Simulation summary

Compound & Symmetry & Method & Remark & Surface energy [J/m2] \\
\hline
AgAlO$_{2}$(20$\bar{2}$1) slab & P6$_{3}$/mmc & r²SCAN & may be polar & 1.27 \\